According to PET-OMat-S (machine-learned potential), TaSiC2 (space group #156) has a lowest optical phonon at the zone centre (negative if imaginary) of 132.6 cm⁻¹.
According to PBE, AgHgO (space group #123) has a lowest optical phonon at the zone centre (negative if imaginary) of -44.17 cm⁻¹.
According to PBEsol, a freestanding sheet of hafnium disulfide (strained +1.5% along both in-plane axes) has a lowest optical phonon at the zone centre (negative if imaginary) of 152.6 cm⁻¹.
According to r²SCAN, alpha-cobalt (space group #194) has a lowest optical phonon at the zone centre (negative if imaginary) of -260.4 cm⁻¹.
At the MACE-MPA-0 (machine-learned potential) level, Pb2TiNbO6 (space group #38) (remark: doubtful: it relaxed to a cell whose proportions differ from the given one's by over 8%) shows a lowest optical phonon at the zone centre (negative if imaginary) of 40.64 cm⁻¹.
According to WC, hexagonal nickel selenide (P = 3 GPa) has a lowest optical phonon at the zone centre (negative if imaginary) of 129.3 cm⁻¹.
At the PET-MAD-S 1.6 (machine-learned potential) level, NbWCAs (space group #51) shows a lowest optical phonon at the zone centre (negative if imaginary) of 92.26 cm⁻¹.
At the PBE level, yttrium niobate (space group #65) shows a lowest optical phonon at the zone centre (negative if imaginary) of -213.0 cm⁻¹.
According to PBEsol, TiNbSi2 (space group #166) has a lowest optical phonon at the zone centre (negative if imaginary) of 195.5 cm⁻¹.
According to WC, Zn3S2Te (space group #119) has a lowest optical phonon at the zone centre (negative if imaginary) of 51.61 cm⁻¹.
At the revPBE level, wurtzite GaAs (space group P63mc) (-2.25% uniaxial strain along [11-20], other dimensions held) shows a lowest optical phonon at the zone centre (negative if imaginary) of 53.35 cm⁻¹.
According to r²SCAN, α-zirconium (biaxially strained by -3.6% in the (0001) plane, cell otherwise fixed) has a lowest optical phonon at the zone centre (negative if imaginary) of 78.83 cm⁻¹.
According to PET-MAD-S 1.6+D3(BJ) (machine-learned potential), half-Heusler yttrium platinum bismuthide has a lowest optical phonon at the zone centre (negative if imaginary) of 114.9 cm⁻¹.
According to MACE-MPA-0+D3(BJ) (machine-learned potential), yttrium orthoaluminate (space group #148) has a lowest optical phonon at the zone centre (negative if imaginary) of 171.2 cm⁻¹.
At the r²SCAN level, YSc2N3 (space group #164) (+2% [0001] uniaxial strain, lateral dimensions fixed) shows a lowest optical phonon at the zone centre (negative if imaginary) of 139.1 cm⁻¹.
According to r²SCAN, PbLaAlO4 (space group I4mm) has a lowest optical phonon at the zone centre (negative if imaginary) of 55.17 cm⁻¹.